crystal  symmetry  method  remark  B_0 [GPa]
La2PtZnSi2  P-6m2  GGA-PBEsol  -  92
Sr2FeCuO6  R-3  MACE-MPA-0 (machine-learned potential)  doubtful  119
Ca2La2IrRu3Sn4  Fmm2  PET-MAD-S 1.6 (machine-learned potential)  -  61
SnPtS2TeSe  C2/m  rVV10  -  39
Ga4Te2SeS  R3m  rVV10  -  30
ZrGa2Al  P4/mmm  GGA-PBEsol  -  106
Cd2Zn2SeTe3  Pmm2  PET-OMat-S (machine-learned potential)  -  40
VMn3Ga2C2  P3m1  GGA-PBEsol  -  193
BeZn4SSe4  R3m  PET-OMat-S (machine-learned potential)  -  61
In3P2As  Pmn21  GFN1-xTB (tight binding)  -  62
RbScMgBr6  P312  GGA-PBEsol  -  14
Y2RhSi  Amm2  MACE-MPA-0 (machine-learned potential)  -  83